Calculated properties

- Sn₃YAs₄ (No. 221): HSE06 (remark: doubtful) N(E) within ~0.4 eV of EF 0.272 states/eV per atom
- BiCu₂Ag₂Sb (No. 115): r2SCAN+rVV10 N(E) within ~0.4 eV of EF 0.357 states/eV per atom
- TaPt2Se2S3Te (Cm): r2SCAN+D3(BJ)-ATM N(E) within ~0.4 eV of EF 0.249 states/eV per atom, formation energy referenced to the Cm phases of TaPt₂Se₅Te and TaPt₂S₅Te -29.67 meV per atom
- Hf2ZrS2Se2Te2 (C2/m): r2SCAN+D3(BJ)-ATM N(E) within ~0.4 eV of EF 0.138 states/eV per atom, formation energy referenced to the C2/m phases of Hf₃S₂Se₂Te₂ and Zr₃S₂Se₂Te₂ -7.340 meV per atom